Task: estimate the r2SCAN meta-GGA result for InGa2BAs4 [Pmm2].
Answer: E$_{form}$ -0.17 eV atom⁻¹

Q: What does HSE06 hybrid DFT give for orthorhombic Sc$_2$ZrN$_3$ (scandium zirconium nitride) [No. 71]?
A: The volume is 11.5 Å3/atom.

Task: estimate the PET-OMat-S (machine-learned potential) result for rhombohedral SrCoF$_6$ (strontium cobalt fluoride) [No. 166] (uniaxial strain ε = +2.25% along [1$\bar{1}$00]).
Answer: volume 12.9 Å3/atom

Task: estimate the DFT (PBEsol) result for monoclinic HgZn$_2$CdSSe$_3$ [No. 8] (+1.5% (001) biaxial strain, out-of-plane dimension fixed).
Answer: strain energy 4.380 meV/atom and mean in-plane normal stress in the tension-positive convention 1.863 GPa

Q: What does HSE12s+SOC give for monoclinic TlNbO$_4$ (thallium niobium oxide) [No. 13] (remark: without LO-TO splitting)?
A: The ω$_{max}$(Γ) is 823 cm⁻¹.

Task: estimate the DFT (PBEsol) result for tetragonal Mg$_5$CdZn$_4$Sn$_2$ intermetallic [No. 139].
Answer: volume 19.3 Å3/atom

Q: What does DFT (PBEsol) give for tetragonal Pt$_2$AuCu intermetallic [No. 99]?
A: The D(E) averaged from about 0.2 eV below to about 0.2 eV above E$_F$ is 0.889 states/eV per atom, the mean Fermi speed is 4.013 10⁵ m/s, the VRH shear modulus G is 64.77 GPa, the E$_{Hill}$ is 177.3 GPa, the elastic stiffness coefficient c$_{11}$ is 356.5 GPa and the elastic stiffness coefficient c$_{12}$ is 145.4 GPa.

Q: What does optB86b-vdW give for cubic trinickel silicide (Ni$_3$Si) [No. 221] (+6.75% shear deformation between [110] and [001])?
A: The D(E) averaged from about 0.2 eV below to about 0.2 eV above E$_F$ is 0.562 states/eV per atom, the mean Fermi speed is 1.522 10⁵ m/s, the strain energy is 20.45 meV/atom and the shearing stress (τ) is 9.141 GPa.

Q: What does DFT (PBEsol) give for orthorhombic Ta$_5$Sn intermetallic [No. 65]?
A: The compression modulus is 196 GPa.

Q: What does MACE-MPA-0 (machine-learned potential) give for monoclinic Sc$_3$Se$_2$S$_2$ [No. 12] ((001) biaxial strain, ε = +2%)?
A: The volume is 22.0 Å3/atom.

Q: What does optB86b-vdW give for cubic WMo$_2$ intermetallic [No. 227]?
A: The E$_{form}$ is 0.40 eV atom⁻¹.

Task: estimate the r2SCAN meta-GGA result for tetragonal CrCu$_5$ intermetallic [No. 123] (remark: not the ground state; doubtful).
Answer: volume 11.4 Å3/atom

Task: estimate the DFT (PBEsol) result for monoclinic K$_2$Ag$_2$ThS$_4$ (potassium silver thorium sulfide) [No. 12] (uniaxial strain ε = +1.6% along [100]) (remark: without LO-TO splitting).
Answer: ω$_{max}$(Γ) 281 cm⁻¹

Q: What does r2SCAN+D3(BJ) give for trigonal strontium chloride (SrCl$_2$) [No. 164] (remark: without LO-TO splitting)?
A: The ω$_{max}$(Γ) is 180 cm⁻¹.

Q: What does DFT (PBEsol) give for triclinic K$_4$H$_4$Te$_3$S [No. 1]?
A: The theoretical density is 3.036 g/cc, the nearest-neighbor distance averaged over all atoms is 2.103 Å, the cell parameter a is 5.655 Å, the b-axis lattice constant is 7.801 Å, the lattice parameter c is 8.012 Å and the avg. NN distance (Te) is 2.728 Å.

Q: What does DFT (PBEsol) give for tetragonal BeZn$_2$CdS$_4$ (beryllium zinc cadmium sulfide) [No. 111]?
A: The computed energy band gap is 2.15 eV.